With r2SCAN, we obtain for a two-dimensional crystal of ordered MoS1.5Se0.5 (uniaxially strained by -1.5% along a shortest lattice vector) (remark: doubtful) an E_vac − E_CBM of 4.0 eV.

With HSE03, we obtain for a sheet of InTaS2Se2 (remark: doubtful) an E_vac − E_CBM of 5.2 eV.

With HSE06@PBE, we obtain for a sheet of GeSb2Te4 (+1.5% biaxial strain in its plane) (remark: doubtful) an E_vac − E_CBM of 4.8 eV.

With PBEsol, we obtain for a two-dimensional crystal of Sn3SO6 (lattice fixed to that of Pb3SO6) an E_vac − E_CBM of 3.7 eV.

Calculations on a sheet of CrOI with PBE+U (remark: not the ground state) yield an E_vac − E_CBM of 4.7 eV.

Calculations on a two-dimensional crystal of MoS2 (biaxially strained in plane by -1.2%) with PBE yield an E_vac − E_CBM of 4.1 eV.

Calculations on a two-dimensional crystal of V2MoO8 (uniaxially strained by -0.5% along a shortest lattice vector) with PBEsol (remark: doubtful) yield an E_vac − E_CBM of 7.2 eV.

Calculations on a two-dimensional crystal of GaTe (biaxially strained in plane by -2.4%) with HSE06@PBE yield an E_vac − E_CBM of 3.4 eV.

Calculations on a two-dimensional crystal of ordered Sb2S1.5Se1.5 (biaxially strained in plane by +2%) with PBEsol (remark: doubtful) yield an E_vac − E_CBM of 4.6 eV.

Calculations on a two-dimensional crystal of MnF2 with PBE yield an E_vac − E_CBM of 3.5 eV.

With HSE03, we obtain for a two-dimensional crystal of WSSe (biaxially strained in plane by +1%) (remark: doubtful) an E_vac − E_CBM of 3.5 eV.

Calculations on a sheet of WSeTe (-1.2% biaxial strain in its plane) with r2SCAN+rVV10 yield an E_vac − E_CBM of 3.5 eV.